DFT results

DFT-HSE06 gives rhombohedral ordered CdTe$_{0.5}$Se$_{0.5}$ in R3m, No. 160 a theoretical minimum direct energy gap of 1.06 eV, a theoretical electronic band gap E$_g$ with SOC included of 0.77 eV and a theoretical minimum direct band gap with spin-orbit coupling of 0.77 eV.
r²SCAN+U predicts that zincochromite (zinc chromite) has a Zn-site V$_{zz}$ of 0.29 ×10²¹ V/m², a quadrupole asymmetry parameter for zinc of 0.42, a magnitude of the Zn quadrupole coupling constant of 0.861 MHz, a highest Zn NQR frequency of 0.250 MHz, a Cr-site V$_{zz}$ of -0.69 ×10²¹ V/m² and a quadrupole asymmetry parameter for chromium of 0.34.